First-principles data

Formula & Symmetry & System & Method & Result \\
\hline
E-phase TiNiSi & - & neutral Ti monovacancy (V_Ti), 24-atom cell & HSE06 hybrid DFT & mean density of states in a window of roughly ±0.4 eV centred on EF 0.417 states/eV per atom \\
PuB12 & Fm-3m, cubic & - & r2SCAN meta-GGA & mean density of states in a window of roughly ±0.4 eV centred on EF 0.149 states/eV per atom; DOS spin polarization near EF 13.43 %; highest spin moment of any atom 4.468 μ_B \\
SrAu2In & R-3m, rhombohedral & In-site Mg (Mg_In), 1 in 8 & HSE06 hybrid DFT & mean density of states in a window of roughly ±0.4 eV centred on EF 0.394 states/eV per atom \\
La3YSb4 & Cmmm, orthorhombic & neutral Sb monovacancy (V_Sb) (next to 4 La and 2 Y), 32-atom cell & DFT (PBEsol) & mean density of states in a window of roughly ±0.4 eV centred on EF 0.321 states/eV per atom \\